At the PBE+D3(BJ) level, ruthenium disulfide (RuS2) (#164) shows a formation energy per atom of -0.32 eV/atom. Experiment gives RuS2 (Pa-3) a formation enthalpy of -47 kcal/mol (298 K).
At the LAK level, CoIrRu2 (#187) shows a computed E_gap of 0.00 eV.
According to optB88-vdW, B2 PdZr (#221) has a computed E_gap of 0.00 eV.
According to DFT-PBE, TaW (#65) (+1% uniaxial deformation along [010]) has an atomic volume of 17.1 Å^3/atom.